Simulation summary

formula	theory	remark	reaction energy E_rxn, non-interacting separate adsorbates [eV]
cyclo[C(CH₃)CH₂CH₂CH₂CH₂]_ads → cyclo[C(CH₃)CH₂CH₂CH₂CH]_ads + H_ads at the Al/Sc-terminated Al₃Sc(111) surface	optB88-vdW//rev-vdW-DF2	not checked against measurements	-0.17